Computed values

We ran hybrid DFT (HSE06) on Na2AuSb (sodium gold antimonide) (space group Cmcm, #63) and found that its calculated direct band gap is 0.72 eV.

When ZnIn2SnN4 (zinc indium tin nitride) (space group I-42m, #121) is calculated with hybrid DFT (HSE06), the calculated direct band gap is 0.80 eV.